Calculated properties

compound, space group, case, method, remark, result
tetragonal SrAu2Ge2, I4/mmm, "(001) slab, a half layer of Au termination above Ge", r²SCAN, -, tensile surface stress averaged over directions 0.2 N/m
triclinic Zn3(HPO4)(SeO3)2·H2O, P-1, "(011) slab, ZnHSe termination above O, from the bulk band edges", r²SCAN, -, ionization potential 6.86 eV
3C-SiC, -, "manganese diffusing interstitially, q=+2, unpaired electrons: 5", r²SCAN, -, migration barrier (in all three dimensions) 2.60 eV
orthorhombic HgCdS2, Pna21, "interstitial sulfur, under the most favorable growth conditions for the defect", r2SCAN+rVV10 with HSE06 band edges, -, formation energy with Fermi level at valence band top (charge +4) 0.41 eV; formation energy with Fermi level at valence band top (charge +3) 0.45 eV; formation energy with Fermi level at valence band top (charge +2) 0.27 eV; formation energy with Fermi level at valence band top (charge +1) 0.69 eV; formation energy with Fermi level at valence band top (charge 0) 1.26 eV; formation energy with Fermi level at valence band top (charge -1) 3.57 eV
monoclinic Tl2Te3, C2/c, "(001) slab, a half layer of Te termination above Te and Tl, from the bulk band edges", HSE06, -, electron affinity 3.94 eV
6H-ZnS, P63mc, interstitial Zn, HSE06, further charges may be stable, transition level above valence band (+2/+1) 2.33 eV; transition level below conduction band (+2/+1) 1.06 eV; transition level above valence band (+1/0) 2.47 eV; transition level below conduction band (+1/0) 0.92 eV
orthorhombic W3NiB3, Cmcm, "(001) slab, a half layer of Ni termination above WB", r²SCAN, -, tensile surface stress averaged over directions 4.3 N/m
trigonal Mg2Al2S5, P-3m1, interstitial aluminum, HSE06, -, transition level above valence band (+3/+1) 1.47 eV; transition level below conduction band (+3/+1) 1.47 eV
La5Ru2Sn, I4/mcm, "(110) surface, ending in La4Ru2 over Ru", r²SCAN, -, work function 2.84 eV
YbB4, P4/mbm, "B migration by the vacancy mechanism, path: the easiest that leads in all three directions", r2SCAN on a learned potential's paths, -, migration barrier in all three directions 1.64 eV
orthorhombic ZrRuP, -, -, r²SCAN, -, volume 15.3 Å³ per atom
tetragonal Ag5(PO4)Se, P4/nmm, "(001) slab, Se termination above 4 Ag, from the bulk band edges", HSE06, -, electron affinity 4.54 eV